Simulation summary

Q: What does r2SCAN give for the (100) surface of Al3Sn (I4/mmm) (8.5 Å film)?
A: The average DOS within approximately ±0.2 eV of the Fermi level is 0.452 states/eV per atom.

Task: estimate the rev-vdW-DF2 result for a Mg substitutional on Sb (3-fold site) in monoclinic antimony trisulfide (Sb2S3) (C2/m) (1 in 12).
Answer: ΔE_sub -1.5 eV